| formula | system | functional | N-O bond distance at the defect site [Å] |
|---|---|---|---|
| monoclinic O<sub>2</sub>Zr | Hf<sub>Zr</sub>–N<sub>O</sub> center, q = +2, 3-coordinate O site, point group C1 | PBEsol at r2SCAN's lattice | 1.378 |